First-principles data

Hf3Se5S, two-dimensional structure
functional: optB88-vdW
ionization energy: 5.91 eV